| formula | space group | method | remark | result |
|---|---|---|---|---|
| GeSi4As | #166 | r²SCAN+D4 | - | E_exf per unit area 15.3 meV Å⁻²; exfoliation energy without dispersion correction 3.1 meV Å⁻² |
| Zr32N43 (zirconium nitride) | #2 | DFT (r2SCAN) | - | V/N 13.6 Å³/atom |
| ScMoO3 (scandium molybdenum oxide) | #161 | r²SCAN+U | - | bulk modulus 196 GPa |
| Ba2LaIn4B4N4 | #187 | PBEsol, quasi-harmonic to first order | - | PBEsol coefficient of linear thermal expansion (CLTE) at 300 K, averaged over the three axes 14.2 10⁻⁶/K; thermodynamic Gruneisen parameter γth from PBEsol at T = 300 K 1.31; PBEsol thermal pressure coefficient at 300 K 1.87 MPa/K; αa at 300 K (PBEsol) -0.7 10⁻⁶/K; CTE along b at 300 K (PBEsol) -0.7 10⁻⁶/K; αc (300 K, PBEsol) 43.9 10⁻⁶/K |
| KGeP | #160 | HSE06+D3 | - | calculated bandgap energy 1.43 eV |
| Ir3Pt5P3 | I41md | DFT (PBEsol) | - | modulus of rigidity (G) 77 GPa; modulus of elasticity in tension 211 GPa |
| VW4Pb | I4/mmm | DFT (r2SCAN) | the magnetic order is undecided | magnetization M 0.00 μ_B/atom |
| intermetallic Sc2IrCu | #225 | DFT (r2SCAN) | - | V/N 16.7 Å³/atom |